Simulation summary

- gas-phase reaction SnH3(hmds) → SnH3 + hmds, hmds: bis(trimethylsilyl)amido: PBE0-D3(BJ) (remark: not checked against measurements) bond dissociation enthalpy at 298 K 322.2 kJ/mol, reaction entropy at 298 K and 1 bar 189 J/(mol K)
- the gas-phase reaction GaH3(SMe2) → GaH3 + Me2S: CCSD(T)//PBE0-D3(BJ) bond dissociation enthalpy at 298 K 74.3 kJ/mol
- gas-phase reaction La(hfac)3 → La(hfac)2 + hfac, hfac: hexafluoroacetylacetonato: PBE0-D3(BJ) (remark: not checked against measurements) bond dissociation enthalpy at 298 K 439.8 kJ/mol, reaction entropy at 298 K and 1 bar 213 J/(mol K)
- the gas-phase reaction SnF4(PMe3) → SnF4 + PMe3: PBE0-D3(BJ) (remark: not checked against measurements) bond dissociation enthalpy at 298 K 140.0 kJ/mol, reaction entropy at 298 K and 1 bar 151 J/(mol K)
- the gas-phase reaction V(SMe)4 → V(SMe)3 + SMe: PBE0-D3(BJ) (remark: not checked against measurements) bond dissociation enthalpy at 298 K 247.6 kJ/mol, reaction entropy at 298 K and 1 bar 170 J/(mol K)
- gas-phase reaction GaCl(NMe2)2 → Ga(NMe2)2 + Cl: r2SCAN-D4//PBE0-D3(BJ) (remark: not checked against measurements) bond dissociation enthalpy at 298 K 430.6 kJ/mol
- the gas-phase reaction SiH3(OPh) → SiH3 + OPh: PBE0-D3(BJ) (remark: not checked against measurements) bond dissociation enthalpy at 298 K 366.2 kJ/mol, reaction entropy at 298 K and 1 bar 165 J/(mol K)
- gas-phase reaction ZnF(OH) → ZnF + OH: r2SCAN-D4//PBE0-D3(BJ) (remark: not checked against measurements) bond dissociation enthalpy at 298 K 393.4 kJ/mol